AlO₆Sc₂Y (R-3) by PET-OMAD-S (machine-learned potential) -> B0 153 GPa